Simulation summary

ThFe2Zn2 (I4/mmm); r2SCAN; largest atomic moment 2.43 μB; magnetisation 0.00 T; size of the spin polarisation at Fermi level 0.0 %; lead of parallel spins over the best other order -10.3 meV per magnetic atom